First-principles data

formula & case & method & result \\
\hline
pre-reaction complex of the gas-phase ligand exchange Ti(C₂H₅)Cl₃ + Zn(C₂H₅)₂ → Ti(C₂H₅)₂Cl₂ + Zn(C₂H₅)Cl & singlet & ωB97X-D3(BJ) & length of the Ti–Cl bond that is cleaved in the reaction 2.32 angstrom; Mayer bond order of the Ti–Cl bond broken in the reaction 0.87; length of the Zn–C bond that is cleaved in the reaction 2.06 angstrom; Mayer bond order of the Zn–C bond broken in the reaction 0.61; Ti–C separation for the bond created by the reaction 2.38 angstrom; Ti-C MBO (bond formed on reaction) 0.49 \\
intermediate in the insertion channel leading to Ti(SiHCl₂)Cl₃ in the gas-phase TiCl₄ + SiHCl reaction & singlet, with both the old and the new bonds, off the path & ωB97X-D3(BJ) & length of the Ti–Cl bond that is cleaved in the reaction 2.55 angstrom; Mayer bond order of the Ti–Cl bond broken in the reaction 0.47; Ti–Si separation for the bond created by the reaction 2.83 angstrom; Ti-Si MBO (bond formed on reaction) 0.33; Si–Cl separation for the bond created by the reaction 2.20 angstrom; Si-Cl MBO (bond formed on reaction) 0.85 \\